Relaxed structures from a DFT study of Bi on Al's site in Al7BN8 (Cm)

They can include metastable forms and reference structures, such as a clean host or a free molecule. Learned potentials proposed many of the starting structures, and made any amorphous part.

A periodic cell (Al104B15BiN120, charge -3, atomic moments summing to 0.4 μB), relaxed in r2SCAN with forces of up to 0.18 eV/Å left:
240
Lattice="9.7746 -9.1373 5.2844 -9.7746 -9.1373 -5.2844 4.8652 -9.1373 -10.5552" pbc="T T T"
N -1.731 -16.389 -13.334
Al 0.085 -22.859 -13.13
Al 0.118 -19.788 -13.119
Bi -4.897 -17.019 -13.084
Al 0.051 -13.681 -13.126
N -1.769 -19.805 -13.018
N 0.817 -21.312 -12.268
N 0.633 -18.224 -12.291
N 0.863 -15.2 -12.286
Al -2.382 -15.063 -12.296
N -4.155 -14.873 -12.138
B -2.455 -18.9 -11.942
N 2.977 -21.301 -10.654
N 2.991 -15.232 -10.673
N -1.913 -12.175 -10.673
N 3.12 -24.371 -10.567
N -1.831 -18.398 -10.601
Al 0.039 -18.287 -10.551
Al -4.901 -15.184 -10.554
N -1.733 -15.239 -10.552
Al 0.11 -21.325 -10.528
N 3.12 -18.267 -10.538
Al 0.132 -15.236 -10.546
Al -0.015 -12.19 -10.549
N 3.139 -12.191 -10.515
Al 4.827 -9.17 -10.54
N 5.58 -25.89 -9.864
Al 2.482 -22.878 -9.655
Al -2.386 -16.752 -9.709
N -4.271 -16.747 -9.674
Al -2.414 -13.747 -9.67
N 5.495 -22.798 -9.646
N 0.622 -19.787 -9.622
Al 2.497 -19.764 -9.637
N 5.487 -19.804 -9.647
N 0.621 -16.78 -9.634
Al 2.495 -16.777 -9.64
N 5.495 -16.734 -9.637
N 5.503 -13.757 -9.636
N -4.291 -13.702 -9.586
N 0.61 -13.693 -9.635
Al 2.487 -13.687 -9.638
N 0.605 -10.699 -9.631
Al 2.501 -10.681 -9.608
N 5.52 -10.668 -9.613
Al 4.927 -22.745 -7.863
Al 9.835 -19.81 -7.853
Al 4.948 -19.737 -7.864
Al 0.052 -16.75 -7.862
Al 4.948 -16.769 -7.858
N -1.858 -16.663 -7.861
Al 9.854 -16.746 -7.85
Al 0.049 -13.753 -7.859
Al 4.921 -13.777 -7.868
Al 4.851 -10.766 -7.851
Al 0.07 -10.677 -7.856
N 3.007 -22.867 -7.824
N 7.933 -22.553 -7.805
N 7.926 -19.867 -7.812
Al 0.065 -19.797 -7.848
N 3.031 -19.633 -7.794
N 3.033 -16.895 -7.797
N 7.927 -16.628 -7.798
N 7.934 -13.885 -7.795
N -1.86 -13.839 -7.835
Al -4.82 -13.68 -7.836
N 3.015 -13.684 -7.808
N -6.725 -10.785 -7.786
Al -4.807 -10.676 -7.847
N -1.849 -10.554 -7.791
N 2.667 -7.255 -7.788
N 2.952 -11.007 -7.747
Al 2.533 -9.182 -7.12
N 0.647 -21.294 -6.982
Al 2.488 -21.277 -6.978
B 7.341 -21.263 -7.037
N 10.433 -21.314 -6.977
N 5.703 -21.209 -7.026
N 0.814 -18.272 -7.01
B 2.458 -18.277 -7.004
N 5.544 -18.25 -6.983
Al 7.385 -18.259 -6.973
N 10.558 -18.293 -7.015
N 0.634 -15.257 -6.976
Al 2.471 -15.275 -6.967
N 5.708 -15.27 -7.009
B 7.346 -15.261 -7.003
N -4.086 -15.237 -7.041
B -2.438 -15.231 -7.044
N 10.447 -15.233 -6.995
B 2.413 -12.251 -7.001
N 5.507 -12.313 -6.997
Al 7.346 -12.296 -6.96
B -7.307 -12.181 -6.985
N -4.22 -12.179 -6.97
Al -2.379 -12.21 -6.97
N 0.772 -12.237 -7.007
N 0.672 -9.168 -7.014
N -4.047 -9.145 -7.013
B -2.41 -9.147 -6.998
N 5.928 -9.731 -6.697
N 12.705 -18.31 -5.452
N -1.929 -15.241 -5.538
N 2.989 -18.277 -5.395
N 7.869 -15.248 -5.395
N -6.765 -12.184 -5.375
N 2.971 -12.227 -5.381
N -1.879 -9.156 -5.407
N 2.957 -6.059 -5.384
N 3.138 -21.304 -5.254
Al 5.026 -21.32 -5.267
Al 4.89 -18.278 -5.265
Al 9.887 -18.298 -5.257
Al 5.015 -15.257 -5.25
Al 9.77 -15.235 -5.287
Al -4.865 -12.189 -5.254
Al 0.113 -12.202 -5.257
Al 4.87 -12.23 -5.273
N 3.143 -9.161 -5.322
Al -4.73 -9.141 -5.251
Al 0.018 -9.149 -5.304
Al 0.123 -18.277 -5.25
N 8.008 -18.292 -5.246
N 3.135 -15.254 -5.25
Al -0.047 -15.243 -5.248
N -1.758 -12.22 -5.235
N 8 -12.22 -5.231
Al 5.008 -9.227 -5.167
N -6.606 -9.137 -5.236
Al 0.106 -6.067 -5.228
Al -7.204 -7.544 -4.453
N 0.623 -19.823 -4.355
Al 2.505 -19.822 -4.35
Al 7.376 -19.779 -4.351
N 0.619 -16.744 -4.355
Al 2.493 -16.737 -4.351
N 10.341 -16.74 -4.387
Al 12.229 -16.74 -4.375
Al 2.485 -13.757 -4.367
N -4.253 -13.694 -4.351
N 0.613 -13.735 -4.37
N 10.367 -13.735 -4.351
Al -2.367 -10.707 -4.363
N 0.616 -10.645 -4.371
Al 2.496 -10.648 -4.399
Al 2.501 -7.654 -4.424
N -4.208 -7.595 -4.393
Al -2.357 -7.597 -4.374
N 0.616 -7.643 -4.379
Al 2.498 -4.516 -4.355
N 5.495 -19.773 -4.341
N 5.52 -16.79 -4.343
Al 7.408 -16.799 -4.343
Al -2.351 -16.718 -4.329
Al -2.349 -13.758 -4.32
N 5.502 -13.719 -4.346
Al 7.373 -13.714 -4.349
N 5.474 -10.772 -4.253
Al 7.356 -10.771 -4.276
N -4.248 -10.688 -4.347
Al -7.251 -10.625 -4.324
N 0.614 -4.527 -4.334
Al 0.044 -16.75 -2.576
Al 4.972 -16.75 -2.57
Al 9.929 -16.745 -2.57
Al 0.029 -13.713 -2.606
Al 4.967 -13.728 -2.571
Al 9.812 -13.653 -2.574
Al 0.073 -10.668 -2.592
N 3.046 -7.747 -2.557
Al 0.093 -7.607 -2.595
Al 4.966 -7.632 -2.6
Al -4.811 -7.54 -2.627
Al 0.091 -4.57 -2.561
N -1.866 -17.004 -2.476
N 7.962 -16.887 -2.505
N 3.06 -16.645 -2.525
N 3.055 -13.814 -2.549
N 7.907 -13.575 -2.508
N -1.865 -13.451 -2.452
N 7.924 -10.804 -2.47
N -1.838 -10.73 -2.522
Al 4.934 -10.674 -2.514
N 3.025 -10.528 -2.528
N -1.814 -7.477 -2.528
N -1.82 -4.693 -2.507
N 3.04 -4.431 -2.502
Al -2.33 -15.236 -1.798
N 0.846 -15.204 -1.765
N 0.657 -18.286 -1.718
Al 2.496 -18.273 -1.678
B 2.478 -15.186 -1.729
N 5.571 -15.236 -1.716
Al 7.414 -15.243 -1.691
N 10.486 -15.137 -1.687
B 12.118 -15.148 -1.716
B -2.414 -12.174 -1.693
N 0.655 -12.188 -1.736
Al 2.491 -12.188 -1.719
N 5.705 -12.203 -1.696
B 7.337 -12.194 -1.684
Al -2.38 -9.1 -1.717
N 0.834 -9.137 -1.747
B 2.463 -9.141 -1.739
N 5.543 -9.139 -1.709
Al 7.386 -9.128 -1.689
B -2.407 -6.069 -1.718
N 0.679 -6.099 -1.723
Al 2.521 -6.1 -1.717
Al -2.368 -3.051 -1.688
N 0.841 -3.043 -1.719
N 3.024 -15.163 -0.225
N 7.871 -12.189 -0.102
N 2.997 -9.131 -0.13
Al 0.127 -15.185 -0.027
Al 4.91 -15.23 0.003
N 8.017 -15.221 0.048
Al 0.006 -12.172 -0.014
N 3.135 -12.165 0.007
Al 5.009 -12.19 0.046
Al 9.77 -12.178 0.019
Al 0.134 -9.131 0.003
Al 4.901 -9.128 0.014
N 8.021 -9.12 0.038
Al 0.017 -6.101 -0.008
N 3.156 -6.1 0.013
Al 5.042 -6.098 0.02
Al 0.154 -3.059 0.037
Al 2.518 -13.668 0.913
N 5.506 -13.732 0.939
Al 7.385 -13.737 0.94
Al 2.506 -10.676 0.907
N 5.508 -10.637 0.922
Al 7.39 -10.623 0.923
Al 2.516 -7.585 0.91
N 5.52 -7.638 0.927
Al 2.52 -4.614 0.915
Al 9.849 -10.653 2.707
N 7.941 -10.592 2.743
B 7.349 -9.16 3.563

A periodic cell (Al104B15BiN120, charge -1, atomic moments summing to 0.6 μB), relaxed in r2SCAN:
240
Lattice="9.7746 -9.1373 5.2844 -9.7746 -9.1373 -5.2844 4.8652 -9.1373 -10.5552" pbc="T T T"
N -1.764 -16.41 -13.334
Al 0.054 -22.857 -13.14
Al 0.104 -19.79 -13.126
Bi -4.825 -16.958 -13.087
Al 0.047 -13.672 -13.131
N -1.787 -19.801 -13.015
N 0.819 -21.328 -12.288
N 0.618 -18.228 -12.301
N 0.843 -15.196 -12.293
Al -2.375 -15.069 -12.293
N -4.191 -14.954 -12.169
B -2.465 -18.891 -11.936
N 2.97 -21.316 -10.69
N 2.972 -15.224 -10.679
N -1.927 -12.171 -10.676
N -1.843 -18.39 -10.595
Al 0.028 -18.286 -10.558
Al 0.12 -15.228 -10.551
Al -0.029 -12.177 -10.559
N 3.11 -24.352 -10.546
Al 0.1 -21.325 -10.539
N 3.106 -18.269 -10.55
Al -4.917 -15.187 -10.53
N -1.75 -15.231 -10.548
N 3.129 -12.175 -10.531
N 5.573 -25.875 -9.88
Al 2.462 -22.863 -9.653
Al 2.488 -19.767 -9.652
Al 2.481 -16.777 -9.652
N -4.276 -16.745 -9.666
Al -2.391 -16.744 -9.691
Al -2.411 -13.742 -9.653
Al 2.474 -13.672 -9.653
N 5.484 -22.797 -9.645
N 0.616 -19.789 -9.636
N 5.471 -19.804 -9.646
N 0.603 -16.776 -9.641
N 5.476 -16.728 -9.643
N -4.289 -13.704 -9.598
N 0.594 -13.678 -9.645
N 5.483 -13.747 -9.643
N 0.593 -10.681 -9.643
Al 2.477 -10.684 -9.639
N 5.499 -10.641 -9.611
Al 4.912 -22.759 -7.869
Al 0.061 -19.801 -7.858
Al 4.931 -19.751 -7.864
Al 9.822 -19.795 -7.856
Al 4.93 -16.772 -7.866
Al 0.049 -16.744 -7.869
Al 9.823 -16.737 -7.855
Al 4.909 -13.77 -7.875
Al 0.05 -13.73 -7.868
Al -4.822 -10.668 -7.856
Al 0.052 -10.657 -7.867
N 2.99 -22.905 -7.821
N 7.918 -22.562 -7.797
N 7.911 -19.868 -7.81
N 3.017 -19.652 -7.805
N 3.018 -16.886 -7.809
N -1.867 -16.637 -7.824
N 7.907 -16.629 -7.803
N 7.914 -13.882 -7.804
N -1.864 -13.839 -7.804
Al -4.829 -13.679 -7.841
N 3 -13.631 -7.816
N 2.966 -10.899 -7.779
N -6.739 -10.785 -7.797
Al 4.876 -10.778 -7.844
N -1.862 -10.54 -7.807
N 2.703 -7.321 -7.813
Al 2.489 -9.145 -7.051
N 0.636 -21.301 -6.988
Al 2.474 -21.291 -6.979
B 7.331 -21.269 -7.025
N 10.422 -21.297 -6.984
N 5.686 -21.24 -7.022
N 0.803 -18.27 -7.021
B 2.438 -18.273 -7.008
N 5.523 -18.258 -6.992
Al 7.361 -18.259 -6.979
N 10.57 -18.266 -7.019
Al 2.471 -15.252 -6.988
N 5.689 -15.268 -7.02
B 7.321 -15.258 -7.007
N -4.078 -15.23 -7.022
B -2.447 -15.228 -7.013
N 0.633 -15.241 -7.001
N 10.413 -15.227 -6.992
N 5.5 -12.312 -6.997
Al 7.338 -12.298 -6.962
B -7.322 -12.173 -6.993
N -4.235 -12.174 -6.98
Al -2.396 -12.184 -6.989
N 0.779 -12.205 -7.021
B 2.411 -12.212 -7.01
N 0.641 -9.151 -7.008
N -4.065 -9.139 -7.022
B -2.436 -9.135 -7.007
N 5.912 -9.709 -6.692
N 2.966 -18.274 -5.407
N 12.714 -18.268 -5.423
N -1.921 -15.23 -5.409
N 7.838 -15.242 -5.401
N -6.793 -12.175 -5.382
N 2.956 -12.2 -5.404
N -1.901 -9.142 -5.409
N 2.957 -6.068 -5.374
N 3.125 -21.311 -5.257
Al 5.008 -21.314 -5.262
Al 0.119 -18.273 -5.26
Al 4.867 -18.275 -5.275
N 7.993 -18.283 -5.257
Al 9.865 -18.281 -5.264
Al -0.021 -15.232 -5.285
N 3.119 -15.239 -5.266
Al 4.999 -15.249 -5.261
Al 9.729 -15.224 -5.283
Al -4.897 -12.175 -5.27
N -1.763 -12.182 -5.261
Al 0.111 -12.183 -5.27
Al 4.859 -12.222 -5.273
Al -4.741 -9.132 -5.259
Al -0.008 -9.137 -5.296
N 3.133 -9.142 -5.297
N 7.993 -12.221 -5.237
N -6.616 -9.133 -5.247
Al 0.105 -6.067 -5.238
Al 4.997 -9.229 -5.149
Al -7.204 -7.539 -4.475
N 0.609 -19.819 -4.363
Al 2.491 -19.825 -4.361
N 5.479 -19.768 -4.35
Al 7.358 -19.768 -4.362
Al -2.395 -16.782 -4.37
N 5.492 -16.786 -4.354
Al 7.376 -16.794 -4.354
N 0.602 -16.726 -4.365
Al 2.484 -16.726 -4.367
N 10.317 -16.726 -4.386
Al 12.191 -16.702 -4.391
N -4.279 -13.681 -4.363
Al -2.399 -13.671 -4.377
N 0.597 -13.73 -4.381
Al 2.479 -13.742 -4.385
N 5.481 -13.713 -4.351
Al 7.352 -13.707 -4.35
N 10.354 -13.731 -4.356
N -4.267 -10.685 -4.356
Al -2.389 -10.687 -4.376
N 0.604 -10.634 -4.371
Al 2.483 -10.634 -4.388
N -4.23 -7.585 -4.399
Al -2.377 -7.583 -4.378
N 0.606 -7.637 -4.376
Al 2.489 -7.639 -4.396
Al 2.487 -4.524 -4.356
N 5.465 -10.772 -4.252
Al 7.349 -10.773 -4.279
Al -7.263 -10.612 -4.328
N 0.606 -4.525 -4.342
Al 0.078 -16.758 -2.58
Al 4.954 -16.741 -2.577
Al 9.871 -16.745 -2.575
N 3.034 -13.803 -2.559
Al 0.063 -13.676 -2.61
Al 4.952 -13.72 -2.576
Al 9.799 -13.657 -2.578
Al 0.065 -10.658 -2.593
Al 0.075 -7.597 -2.596
Al 4.958 -7.627 -2.59
Al -4.831 -7.542 -2.632
Al 0.075 -4.569 -2.57
N -1.847 -16.867 -2.533
N 7.932 -16.88 -2.514
N 3.039 -16.635 -2.536
N -1.85 -13.573 -2.535
N 7.897 -13.573 -2.511
N -1.854 -10.769 -2.528
N 7.918 -10.803 -2.477
Al 4.926 -10.672 -2.513
N 3.017 -10.521 -2.527
N 3.038 -7.739 -2.542
N -1.832 -7.478 -2.533
N -1.835 -4.677 -2.516
N 3.031 -4.43 -2.505
N 0.82 -15.192 -1.787
B 12.108 -15.169 -1.759
N 0.656 -18.286 -1.732
Al 2.498 -18.273 -1.691
Al -2.386 -15.222 -1.718
B 2.466 -15.173 -1.745
N 5.554 -15.229 -1.725
Al 7.393 -15.234 -1.694
N 10.496 -15.155 -1.708
B -2.427 -12.184 -1.72
N 0.649 -12.17 -1.733
Al 2.489 -12.175 -1.716
N 5.695 -12.198 -1.698
B 7.325 -12.192 -1.687
Al -2.397 -9.108 -1.725
N 0.818 -9.127 -1.749
B 2.449 -9.133 -1.733
N 5.534 -9.136 -1.708
Al 7.376 -9.137 -1.699
B -2.425 -6.068 -1.719
N 0.663 -6.091 -1.725
Al 2.503 -6.092 -1.713
Al -2.38 -3.032 -1.701
N 0.823 -3.037 -1.728
N 3.007 -15.151 -0.235
N 7.859 -12.186 -0.102
N 2.977 -9.126 -0.13
Al 0.121 -15.171 -0.041
Al 4.898 -15.218 -0.007
N 8.013 -15.216 0.038
Al 0.001 -12.168 -0.013
N 3.126 -12.159 0.01
Al 4.999 -12.183 0.043
Al 9.757 -12.178 0.012
Al 0.12 -9.128 0.002
Al 4.875 -9.129 0.008
N 8.015 -9.136 0.025
Al -0.002 -6.095 -0.012
N 3.135 -6.095 0.016
Al 5.011 -6.092 0.021
Al 0.144 -3.046 0.03
Al 2.51 -13.661 0.911
N 5.493 -13.724 0.935
Al 7.372 -13.735 0.932
Al 2.49 -10.674 0.908
N 5.496 -10.627 0.922
Al 7.376 -10.627 0.917
Al 2.492 -7.582 0.908
N 5.497 -7.635 0.924
Al 2.497 -4.606 0.91
Al 9.844 -10.649 2.696
N 7.927 -10.531 2.753
B 7.336 -9.132 3.555
Al 9.752 -9.155 5.272

A periodic cell (Al104B15BiN120, charge +1, atomic moments summing to 0.7 μB), relaxed in r2SCAN with forces of up to 0.13 eV/Å left:
240
Lattice="9.7746 -9.1373 5.2844 -9.7746 -9.1373 -5.2844 4.8652 -9.1373 -10.5552" pbc="T T T"
N -1.824 -16.487 -13.301
Al 0.061 -22.864 -13.145
Al 0.089 -19.793 -13.12
Bi -4.741 -16.84 -13.104
Al 0.064 -13.665 -13.137
N -1.836 -19.763 -13.005
N 0.806 -21.331 -12.288
N 0.606 -18.234 -12.301
N 0.82 -15.202 -12.297
Al -2.32 -15.075 -12.285
N -4.179 -15.022 -12.18
B -2.478 -18.804 -11.99
N 2.966 -21.326 -10.682
N 2.96 -15.225 -10.676
N -1.924 -12.174 -10.68
N -1.888 -18.384 -10.642
Al 0.014 -18.292 -10.563
Al -0.027 -12.177 -10.561
N 3.119 -24.365 -10.542
Al 0.111 -21.336 -10.533
N 3.102 -18.274 -10.548
Al -4.916 -15.189 -10.495
N -1.753 -15.231 -10.541
Al 0.127 -15.228 -10.544
N 3.128 -12.173 -10.531
N 5.577 -25.893 -9.876
Al 2.467 -22.874 -9.653
Al 2.484 -19.77 -9.652
Al 2.474 -16.783 -9.651
N -4.281 -16.745 -9.67
Al -2.393 -16.736 -9.675
Al 2.475 -13.669 -9.652
Al 2.464 -10.69 -9.655
N 5.489 -22.816 -9.64
N 0.604 -19.789 -9.64
N 5.473 -19.815 -9.643
N 0.588 -16.785 -9.647
N 5.473 -16.728 -9.642
N -4.28 -13.708 -9.612
Al -2.397 -13.734 -9.643
N 0.595 -13.675 -9.643
N 5.479 -13.736 -9.637
N 0.592 -10.679 -9.638
N 5.484 -10.617 -9.608
Al 4.925 -22.758 -7.875
Al 0.069 -19.811 -7.857
Al 4.933 -19.762 -7.864
Al 9.826 -19.796 -7.858
Al 4.93 -16.776 -7.866
Al 0.053 -16.746 -7.869
Al 9.825 -16.74 -7.859
Al 4.925 -13.76 -7.865
Al 0.056 -13.721 -7.867
Al 4.902 -10.824 -7.856
Al -4.825 -10.671 -7.861
Al 0.034 -10.657 -7.867
N 3.015 -22.963 -7.807
N 7.923 -22.584 -7.801
N 7.911 -19.882 -7.806
N 3.019 -19.671 -7.807
N 3.016 -16.882 -7.81
N -1.865 -16.64 -7.824
N 7.908 -16.631 -7.802
N 7.919 -13.878 -7.808
N -1.86 -13.832 -7.802
Al -4.83 -13.682 -7.844
N 3.012 -13.588 -7.805
N -6.741 -10.789 -7.808
N 3.013 -10.785 -7.806
N -1.871 -10.54 -7.807
N 2.794 -7.45 -7.816
N 0.646 -21.323 -6.997
Al 2.481 -21.311 -6.981
N 5.691 -21.272 -7.016
B 7.342 -21.273 -7.019
N 10.425 -21.296 -6.984
N 0.806 -18.276 -7.025
B 2.435 -18.275 -7.004
N 5.523 -18.268 -6.994
Al 7.361 -18.264 -6.982
N 10.581 -18.267 -7.013
N 5.691 -15.263 -7.019
B 7.323 -15.265 -7.007
N -4.076 -15.231 -7.028
B -2.446 -15.227 -7.01
N 0.638 -15.235 -7.009
Al 2.475 -15.24 -6.991
N 10.417 -15.232 -6.99
N 5.528 -12.287 -6.978
Al 7.366 -12.308 -6.953
B -7.327 -12.173 -7.004
N -4.242 -12.177 -6.985
Al -2.404 -12.184 -6.986
N 0.803 -12.185 -7.023
B 2.422 -12.204 -6.993
Al 2.425 -9.17 -6.972
N -4.073 -9.14 -7.025
B -2.45 -9.14 -7.005
N 0.607 -9.149 -6.993
N 5.82 -9.544 -6.787
N 2.965 -18.277 -5.41
N 12.737 -18.269 -5.391
N -1.92 -15.232 -5.414
N 7.841 -15.246 -5.402
N -6.805 -12.174 -5.385
N 2.963 -12.184 -5.412
N -1.926 -9.142 -5.4
N 2.968 -6.089 -5.401
N 3.128 -21.323 -5.261
Al 5.006 -21.309 -5.256
Al 0.12 -18.277 -5.267
Al 4.864 -18.276 -5.279
N 7.994 -18.281 -5.257
Al 9.86 -18.283 -5.265
Al -0.02 -15.231 -5.294
N 3.121 -15.232 -5.271
Al 4.998 -15.248 -5.261
Al 9.73 -15.229 -5.286
Al -4.905 -12.181 -5.274
N -1.767 -12.18 -5.262
Al 0.106 -12.18 -5.27
Al 4.861 -12.226 -5.261
N -6.62 -9.14 -5.264
Al -4.741 -9.137 -5.264
Al -0.038 -9.14 -5.274
N 3.12 -9.143 -5.268
N 8.003 -12.225 -5.234
Al 0.103 -6.084 -5.246
Al 4.971 -9.22 -5.132
Al -7.172 -7.552 -4.491
N 0.609 -19.828 -4.375
Al 2.49 -19.83 -4.372
N 5.479 -19.768 -4.354
Al 7.356 -19.767 -4.365
Al -2.396 -16.784 -4.376
N 5.485 -16.787 -4.358
Al 7.362 -16.795 -4.361
N 0.604 -16.726 -4.378
Al 2.485 -16.722 -4.378
N 10.328 -16.73 -4.37
Al 12.182 -16.712 -4.423
N -4.28 -13.683 -4.367
Al -2.4 -13.675 -4.381
N 0.598 -13.728 -4.387
Al 2.476 -13.741 -4.387
N 5.487 -13.711 -4.352
N 10.366 -13.746 -4.353
Al -2.406 -10.695 -4.368
N 0.595 -10.636 -4.363
Al 2.469 -10.64 -4.363
N -4.26 -7.581 -4.394
Al -2.398 -7.58 -4.372
N 0.598 -7.641 -4.366
Al 2.472 -7.643 -4.37
N 0.605 -4.541 -4.354
Al 2.48 -4.526 -4.36
Al 7.359 -13.714 -4.347
N 5.485 -10.758 -4.286
Al 7.367 -10.779 -4.279
N -4.291 -10.689 -4.349
Al -7.267 -10.612 -4.349
Al 0.078 -16.758 -2.603
Al 9.824 -16.761 -2.576
Al 4.951 -16.741 -2.582
N 3.033 -13.807 -2.561
Al 0.062 -13.677 -2.615
Al 4.948 -13.721 -2.579
Al 9.816 -13.685 -2.578
Al 0.055 -10.664 -2.583
Al -4.848 -7.556 -2.626
Al 0.062 -7.599 -2.584
Al 4.955 -7.627 -2.579
Al 0.069 -4.576 -2.576
N -1.844 -16.874 -2.531
N 7.912 -16.881 -2.517
N 3.035 -16.624 -2.539
N -1.852 -13.577 -2.535
N 7.911 -13.586 -2.511
N -1.865 -10.777 -2.522
N 7.926 -10.803 -2.483
Al 4.935 -10.673 -2.528
N 3.024 -10.528 -2.525
N 3.037 -7.736 -2.537
N -1.848 -7.479 -2.529
N -1.843 -4.681 -2.52
N 3.03 -4.437 -2.515
N 0.666 -18.285 -1.757
N 0.821 -15.203 -1.792
B 2.469 -15.188 -1.76
Al 2.507 -18.276 -1.713
Al -2.384 -15.225 -1.722
N 5.546 -15.229 -1.729
Al 7.38 -15.235 -1.697
N 10.549 -15.206 -1.721
B 12.156 -15.191 -1.715
B -2.432 -12.186 -1.723
N 0.648 -12.178 -1.729
Al 2.489 -12.179 -1.715
N 5.702 -12.199 -1.713
B 7.332 -12.197 -1.69
Al -2.406 -9.114 -1.719
N 0.815 -9.132 -1.745
B 2.445 -9.136 -1.724
N 5.537 -9.14 -1.717
Al 7.379 -9.141 -1.699
B -2.434 -6.075 -1.722
N 0.657 -6.091 -1.72
Al 2.496 -6.091 -1.708
Al -2.379 -3.033 -1.705
N 0.82 -3.038 -1.735
N 3.005 -15.159 -0.227
Al 0.126 -15.169 -0.062
N 7.861 -12.189 -0.109
N 2.976 -9.129 -0.132
Al 4.899 -15.211 -0.015
N 8.012 -15.225 0.03
Al -0.001 -12.173 -0.011
N 3.131 -12.162 0.009
Al 5.006 -12.181 0.033
Al 9.758 -12.187 0.002
Al 0.118 -9.133 0.009
Al 4.876 -9.133 0.003
N 8.017 -9.137 0.023
Al -0.008 -6.094 -0.006
N 3.135 -6.095 0.015
Al 5.011 -6.094 0.019
Al 0.14 -3.046 0.021
Al 2.519 -13.659 0.903
N 5.496 -13.724 0.927
Al 7.377 -13.736 0.924
Al 2.492 -10.677 0.906
N 5.497 -10.629 0.92
Al 7.377 -10.627 0.912
Al 2.49 -7.583 0.906
N 5.497 -7.638 0.92
Al 2.495 -4.61 0.907
Al 9.846 -10.656 2.679
N 7.93 -10.526 2.756
B 7.34 -9.133 3.542
Al 9.765 -9.171 5.217
